MACE-MPA-0 (machine-learned potential) gives Al3BNP3 [Amm2] a formation enthalpy of -0.6 eV atom⁻¹.
WC predicts that the MnFe2CoNi2 (001) surface [P2/m] (6.1 Å film) has a magnetic moment per atom of 2.1 μ_B/atom.
PET-OMat-S (machine-learned potential) predicts that the (110) surface of PtNiGeSi [P4mm] (4.7 Å film) has a surface formation energy of 0.7 J m⁻².
HSE06@PBE gives a (110) film of SrS (about 8 Å thick, with Sn for the outermost Sr) a calculated E_g of 1.8 eV.
PET-OMat-S (machine-learned potential) gives a neutral B vacancy in AlB2-type HfB2 (24-atom cell, Hf-rich) a formation energy of 1.5 eV.
PBE predicts that a neutral Si vacancy (site 2 of 2) in HfZrSi2O8 [I-4m2] (36-atom cell, from the pure elements) has a formation energy of 14.8 eV.
PBE gives a neutral Ni interstitial in PdNiSi2 [P21/m] (32-atom cell) a near-Fermi-level density of states (DOS, window half-width ≈ 0.4 eV) of 0.321 states/eV per atom.
HSE06@PBE gives the Ca3S2Se (11-20) surface [P-6m2] (6.0 Å film) a calculated direct band gap of 2.766 eV.
MACE-MPA-0+D3(BJ) (machine-learned potential) gives WMoSe4 [C2/m] a V/N of 21 Å^3/atom.
PBE predicts that CuPt-ordered In0.5Ga0.5P [R3m] has a formation enthalpy of -0.3 eV atom⁻¹.
PBEsol gives a neutral H interstitial in InPS4 [I-4] (30-atom cell) (remark: doubtful: the moment doesn't fit the electron count, so bands are partly filled on this k-mesh) a M_tot per cell of 0.778 μ_B and a maximum local spin moment of 0.164 μ_B.
PET-MAD-S 1.6+D3(BJ) (machine-learned potential) gives a 2D slab of InSe [R3m] (2 layers) a cleavage energy E_cl of 0.3 J m⁻².
HSEsol predicts that the ordered CdS0.5Se0.5 (11-20) surface [P3m1] (8.6 Å film) has an EA of 4.1 eV.
PBEsol gives the ordered HgS0.2Se0.8 (11-20) surface [R3m] (6.5 Å film) a calculated direct band gap of 0.704 eV.
PBE predicts that TaNbC [P3m1] has a near-Fermi-level density of states (DOS, window half-width ≈ 0.2 eV) of 0.286 states/eV per atom.
rSCAN predicts that a 2D slab of PbSnBr4 has an EA of 4.2 eV.